Calculated properties

Task: estimate the r2SCAN meta-GGA result for Li2YbErF8 (space group I-4) (remark: 4f moments left out).
Answer: magnetic moment 0.25 μB/atom

Task: estimate the OFR2 result for MnOF (space group P41212) (remark: not the ground state).
Answer: magnetic moment 1.33 μB/atom

Q: What does HSE12s give for MnPt3Ni4 (space group P4/mmm) (remark: not the ground state)?
A: The magnetic moment is 1.20 μB/atom.

Task: estimate the PBEsol+SOC result for Fe2InSi (space group P4/mmm) (spins antiparallel between neighbouring (110) planes).
Answer: magnetic moment 0.00 μB/atom

Q: What does rMS-RPBEl give for Pu3Sn (space group P4mm)?
A: The magnetic moment is 0.00 μB/atom.

Task: estimate the r2SCAN meta-GGA result for Ti2Rh2Co2ZnAl (space group P4mm).
Answer: magnetic moment 0.13 μB/atom

Q: What does LAK give for Ca2RhZnO6 (space group C2/m)?
A: The magnetic moment is 0.30 μB/atom.

Q: What does r2SCAN meta-GGA give for Fe5Co2Pd (space group I-4m2) (+0.5% biaxial strain in the (001) plane)?
A: The magnetic moment is 2.23 μB/atom.

Q: What does r2SCAN meta-GGA give for FeRh2Ge (space group I4/mmm) (moments aligned in the same direction)?
A: The magnetic moment is 1.04 μB/atom.
In the lab, FeRh2Ge (L21 type, tetragonally distorted, I4/mmm) shows a saturation moment per atom of 0.547 μB (77 K, in 3 kOe field, may be unsaturated).

Task: estimate the v2-sregTM result for La2Fe2O3S2 (space group I4/mmm).
Answer: magnetic moment 0.85 μB/atom

Q: What does HSE06 hybrid DFT give for LaSm3N4 (space group Pm-3m) (under uniaxial strain of -3.6% in the [110] direction)?
A: The magnetic moment is 1.88 μB/atom.

Task: estimate the HSE06 hybrid DFT result for Co2NiPd (space group P4/nmm) (using the Co2PtPd cell parameters).
Answer: magnetic moment 1.24 μB/atom

Task: estimate the DFT-LDA result for TiTaFePt (space group F-43m) (using the TiTaFeCo cell parameters).
Answer: magnetic moment 0.23 μB/atom

Q: What does HLE17 give for Fe2NiAl3 (space group P4/mmm)?
A: The magnetic moment is 0.60 μB/atom.

Q: What does PBEsol+U give for BiFeO3 (BFO) (space group P4mm) ([110] axis strained by +2.4%, remaining dimensions unchanged)?
A: The magnetic moment is 0.00 μB/atom.
In the lab, BiFeO3 (perovskite) shows a saturation moment per atom of 0.01 μB (in a saturating field, 5 K, weak ferromagnetism of canted antiferromagnet, epitaxial film, SQUID magnetometry).

Q: What does r2SCAN meta-GGA give for Ru2Pt4CoCu (space group C222)?
A: The magnetic moment is 0.41 μB/atom.